Computed values

aurous iodide (space group P4_2/ncm, tetragonal)
functional: r²SCAN+rVV10
magnetic moment: 0.00 Bohr magnetons per atom